Computed values

With PET-MAD-S 1.6 (machine-learned potential), we obtain for KNa2Au3P2 in R-3m a cell volume per atom of 23 Å3/atom. Calculations on LuOs2Al2B in P4/mmm with r²SCAN yield a cell volume per atom of 16 Å3/atom. Calculations on AsOF in P-1 with rVV10 yield a cell volume per atom of 15 Å3/atom. With r²SCAN+rVV10, we obtain for PtTlF6 in C2/m a cell volume per atom of 13 Å3/atom. With r²SCAN, we obtain for In2Al2P3Sb in Cm a cell volume per atom of 25 Å3/atom. Calculations on FrCsAt2 in P4/mmm (+0.8% biaxial strain in the (001) plane) with PET-MAD-S 1.6 (machine-learned potential) yield a cell volume per atom of 59 Å3/atom. Calculations on MgZn2Te3 in Cmc21 with GGA-PBEsol yield a cell volume per atom of 30 Å3/atom. With PET-OMat-S (machine-learned potential), we obtain for Ca2VO3 in Immm (-0.8% uniaxial strain parallel to [010]) a cell volume per atom of 13 Å3/atom.